Simulation summary

An As dopant on a Se site (AsSe) (site 1 of 3) in monoclinic Cd2Hg4S3Se3 (space group Cm) (16.7% As) was studied in r²SCAN, where its cell length a equals 18.75 angstrom, its lattice parameter b equals 4.213 angstrom, its c-axis lattice parameter equals 8.544 angstrom, its average bond length at the dopant site (4 nearest neighbors) equals 2.560 angstrom and its relative variation of the volume per atom equals -0.477 %.
Within r²SCAN, Y substituting for In in chalcopyrite CuInSe2 (space group I-42d) (1 in 8) is found to have a cell length a of 5.819 angstrom, a c-axis lattice parameter of 11.74 angstrom, an average bond length at the dopant site (4 nearest neighbors) of 2.726 angstrom and a relative variation of the volume per atom of 1.039 %.
Within r²SCAN, monoclinic SiY2Zn5 (space group P21/m) is found to have a cell length a of 4.239 angstrom, a lattice parameter b of 8.700 angstrom and a c-axis lattice parameter of 8.112 angstrom.
tetragonal Ba3In2O5Se (space group P4/mmm) was studied in HSE06, where its cell length a equals 4.213 angstrom, its c-axis lattice parameter equals 11.74 angstrom, its mass per unit volume equals 6.381 g/cc, its average nearest-neighbor distance equals 2.418 angstrom and its average distance between Se and its 22 nearest neighbours equals 3.868 angstrom.
Within r²SCAN, a Se dopant on a Te site (SeTe) (next to 3 Ag and 3 Sb) in rhombohedral Ag4GeSb3Te8 (space group R-3m) (1 in 16) is found to have a cell length a of 8.545 angstrom, a c-axis lattice parameter of 20.72 angstrom, an average bond length at the dopant site (6 nearest neighbors) of 2.930 angstrom and a relative variation of the volume per atom of -0.986 %.
trigonal Mo2NbSe2Te4 (space group P3m1) was studied in r2SCAN+rVV10, where its cell length a equals 3.514 angstrom and its c-axis lattice parameter equals 21.19 angstrom.
Cd substituting for Li in LiIO3 (space group P3) (1 in 6) was studied in r²SCAN, where its cell length a equals 5.520 angstrom, its c-axis lattice parameter equals 5.301 angstrom, its average bond length at the dopant site (6 nearest neighbors) equals 2.298 angstrom and its relative variation of the volume per atom equals 6.282 %.
Within r2SCAN+D3(BJ), an Ag dopant on an As site (AgAs) (6-fold site) in alpha-As2Te3 (1 in 12) is found to have a cell length a of 14.44 angstrom, a lattice parameter b of 4.006 angstrom, a c-axis lattice parameter of 9.993 angstrom, an average bond length at the dopant site (6 nearest neighbors) of 2.899 angstrom and a relative variation of the volume per atom of -1.566 %.
Within PBEsol, cubic Ca3MgSr (space group Pm-3m) is found to have a cell length a of 8.372 angstrom.
A Sb dopant on a Te site (SbTe) (2-fold site) in tetragonal Ga2Te3 (space group I41md) (1 in 18) was studied in HSE06, where its cell length a equals 7.757 angstrom, its c-axis lattice parameter equals 11.99 angstrom, its average bond length at the dopant site (2 nearest neighbors) equals 2.642 angstrom and its relative variation of the volume per atom equals -0.073 %.
Within r²SCAN, tetragonal Ge2Ru2Sr (space group I4/mmm) is found to have a cell length a of 4.320 angstrom, a c-axis lattice parameter of 10.33 angstrom, a mass per unit volume of 7.497 g/cc, an average nearest-neighbor distance of 2.617 angstrom and an average distance between Ru and its 4 nearest neighbours of 2.429 angstrom.
hexagonal B4FeNb (space group P6/mmm) was studied in PBEsol, where its cell length a equals 3.090 angstrom and its c-axis lattice parameter equals 5.787 angstrom.